First-principles data

GeSiCSn (I212121), neutral Si-on-C antisite, 32-atom cell by HSE06 → largest host-atom relaxation distance 0.329 Å
Ca2ZrPd9 (P4/mmm), neutral Pd interstitial, 24-atom cell by r²SCAN → largest host-atom relaxation distance 0.983 Å
Au<sub>2</sub>Ag<sub>7</sub>InSn<sub>2</sub> (P3m1), neutral nitrogen interstitial (N<sub>i</sub>), 48-atom supercell by r²SCAN → largest host-atom relaxation distance 0.194 Å
Ta<sub>7</sub>Mo (R-3m), neutral tantalum monovacancy (V<sub>Ta</sub>) (next to 14 Ta), 32-atom supercell by r²SCAN → largest host-atom relaxation distance 0.159 Å
Ti<sub>4</sub>MoSi<sub>3</sub> (Cmmm), neutral oxygen interstitial (O<sub>i</sub>), 32-atom supercell by r²SCAN → largest host-atom relaxation distance 0.286 Å
Rb<sub>2</sub>Zn<sub>2</sub>OS<sub>2</sub> (C2/m), neutral zinc monovacancy (V<sub>Zn</sub>), 28-atom supercell by r²SCAN → largest host-atom relaxation distance 0.288 Å
MgMnVP<sub>2</sub>O<sub>8</sub>F<sub>2</sub> (P-1), neutral oxygen monovacancy (v<sub>O</sub>) (site 4 of 4), 30-atom supercell by r²SCAN → largest host-atom relaxation distance 0.199 Å
Ba<sub>2</sub>Pt<sub>5</sub>Ga<sub>4</sub> (Fmmm), neutral platinum monovacancy (V<sub>Pt</sub>) (site 2 of 3), 33-atom supercell by r²SCAN → largest host-atom relaxation distance 0.106 Å
Zr2MnPt9 (P4/mmm), neutral C interstitial, 24-atom cell by r²SCAN → largest host-atom relaxation distance 0.279 Å
GeO2 (Pna21), neutral O interstitial, 24-atom cell by r²SCAN → largest host-atom relaxation distance 0.834 Å
K<sub>2</sub>PdO<sub>2</sub> (Cmc2<sub>1</sub>), neutral oxygen monovacancy (V<sub>O</sub>) (7-fold site), 30-atom supercell by r²SCAN → largest host-atom relaxation distance 0.133 Å
Pt<sub>5</sub>Cu (P4/mmm), neutral oxygen interstitial (O<sub>i</sub>), 24-atom supercell by r²SCAN → largest host-atom relaxation distance 0.264 Å
NaBaGaF<sub>6</sub> (P312), neutral fluorine self-interstitial (F<sub>i</sub>), 27-atom supercell by HSE06 → largest host-atom relaxation distance 0.443 Å
manganese(II) antimonate (P-31m), neutral manganese self-interstitial (Mn<sub>i</sub>), 27-atom supercell by r²SCAN → largest host-atom relaxation distance 1.598 Å
Ge4SeTe3 (Cm), neutral Te interstitial, 24-atom cell by r²SCAN (remark: doubtful: the cells may differ in a second way, such as a distortion that only some of them made, so their differences needn't come from the stated change) → largest host-atom relaxation distance 0.822 Å
CsC (P31m), neutral C interstitial, 36-atom cell by PBEsol → largest host-atom relaxation distance 1.481 Å